Simulation summary

[HSE06-D3(BJ)//r²SCAN+rVV10] Si(110) surface with all other surface sites capped by H, reaction C2H2(g) → C2H2* (addition to dangling bonds; one C atom bonds to each site) at two top atoms that surface each other across a trough (bare Si and bare Si), 1.25 nm² simulation cell (remark: not checked against measurements): adsorption energy before reaction (negative if bound) = -0.21 eV, E_rxn (product vs. separated reactants) = -3.10 eV